DFT results

| Formula | Symmetry | System | Functional | Average volume per atom [A^3/atom] |
|---|---|---|---|---|
| Zr2HfN | Immm | - | mBEEF | 18 |
| rhombohedral ZnMgBa₆S₈ | R32 | - | r2SCAN+rVV10 | 29 |
| Ba3CaBe2N4 | Amm2 | - | PET-OMAD-S (machine-learned potential) | 19 |
| orthorhombic Ga₄NP₂Sb | Pmm2 | - | rev-vdW-DF2 | 20 |
| monoclinic Mg₂BN₂I | C2/c | - | B3LYP | 17 |
| trigonal ordered WS₁.₅Te₀.₅ | P3m1 | - | r2SCAN+D3(BJ) | 20 |
| V3Mo3Pd2 | R32 | - | DFT (PBEsol) | 14 |
| monoclinic Zn₆Ti₃Si₂Ge | C2/m | - | PET-MAD-S 1.6 (machine-learned potential) | 14 |
| Rb2Hg2TeSe | C2/m | - | DFT (PBEsol) | 42 |
| Cd3Zn2Te5 | R3m | +3% uniaxial strain along [11-20] | PET-OMat-S (machine-learned potential) | 34 |
| tetragonal NiPtCo₂Cu₂ | P4/mmm | under biaxial strain of -1% in the (001) plane | EAM (force field) | 12 |
| tetragonal GaKSe₂ | I4̄2d | - | DFT (PBEsol) | 28 |
| Co2SbAsS2 | P21 | - | hybrid DFT (HSE06) | 15 |
| monoclinic AlInCaCl₂F₄ | C2 | - | DFT (PBEsol) | 20 |
| tetragonal CuLiAuPSe₄ | I4̄ | - | DFT (r2SCAN) | 22 |
| alpha-AlNaO₂ | - | - | DFT (PBEsol) | 9 |